DFT results

(100)-oriented LiF surface, ligand transfer F* + SiHCl(CH3)2 → H* + SiFCl(CH3)2, which hands H to a top Li atom (originally bonded to 5 F), 1.18 nm² cell / r²SCAN+rVV10 (remark: a surface atom is also pulled from its site; the product has a lower form) / d(H–Li) of the new bond in the product 1.78 Å